Computed values

tetragonal W2MoSi3 (space group P4/nmm) | r2SCAN | calculated density 10.86 g/cm^3 | E_compound − E_competing phases 37 meV/atom | cohesive energy 6.21 eV/atom | N(E_F) 0.23 per eV per atom
orthorhombic BeAl2SiN4 (space group Pmn21), (210) face | r2SCAN | surface formation energy 2.3 J/m^2
orthorhombic HfSi6 (space group Cmcm) | r2SCAN | heat of formation -0.1 eV/atom
monoclinic LaHfSbO6 (space group P21/m) | r²SCAN+rVV10 | calculated density 7.39 g/cm^3 | cohesive energy 6.45 eV/atom